Calculations on Mn₃PbNi₄O₁₂ (space group Im-3) with PBE+U yield a ΔE_f of -1.4 eV atom⁻¹.